Compound & Symmetry & System & Theory & Result & measured \\
\hline
Ba2CaTaO6 & C2/m & +1% biaxial strain in the (001) plane, other dimensions held & MS1 & calculated band gap 0.00 eV & - \\
orthorhombic-I ZrO₂ & - & +1.5% shear strain between [010] and [001] & HSE06 hybrid DFT & calculated band gap 5.39 eV & ZrO2 (phase not stated): band gap = 5.8 eV (gate oxide) \\
SnPb₃S₂Se₂ & No. 25 & - & HSE06 hybrid DFT & E_form -0.52 eV/atom & - \\
Ta₂Mg₂O₇ & No. 12 & -0.5% uniaxial strain along [100] & GGA-PBEsol & lowest photon energy hν with α ≥ 10 μm⁻¹ 4.517 eV; R at 589 nm 11.87 %; real refractive index (589 nm) 2.051; k at 589 nm 0.000; real refractive index (193 nm) 2.425; k at 193 nm 0.728 & - \\
Hf₂CSe MAX phase & - & +1.6% biaxial strain in the (0001) plane & GGA-PBEsol & volume 15.8 Å3/atom & - \\
AlW₂TiC₂ & No. 194 & - & r2SCAN meta-GGA & lattice parameter a 2.982 Å; lattice parameter c 18.86 Å; ρ_calc 10.67 g/cm^3; mean nearest-neighbour distance 2.237 Å & - \\
Au₃Zr & No. 59 & - & optB88-vdW & E_form -0.56 eV/atom & - \\
SrCa2Sc4O9 & R32 & - & GW (G0W0@PBE) & calculated band gap 5.72 eV & - \\
Ba₄SbTe₂F & No. 139 & - & PET-MAD-S 1.6+D3(BJ) (machine-learned potential) & E_form -2.12 eV/atom & - \\
Co₅Zr & No. 65 & - & GGA-PBEsol & calculated band gap 0.00 eV & - \\
GaInCu₂Pd₄ & No. 139 & - & r2SCAN meta-GGA & R at 589 nm 60.81 %; real refractive index (589 nm) 2.537; k at 589 nm 3.658; k at 193 nm 1.681 & - \\
BiSn₂PSe₅ & No. 36 & - & PET-OMAD-S (machine-learned potential) & volume 26.5 Å3/atom & - \\
VNb2S3Se3 & P3m1 & - & r²SCAN+SOC & magnetic moment 0.13 Bohr magnetons per atom & - \\
Hg₂Mn₂OF₆ & No. 227 & - & PBE+U & magnetic moment 0.89 Bohr magnetons per atom & - \\
PtCs₂F₆ & No. 164 & - & GGA-PBEsol & E_form -2.19 eV/atom & - \\
Rb & No. 229 & - & vdW-DF & compression modulus 7 GPa & bulk modulus = 2.5 GPa (bcc) \\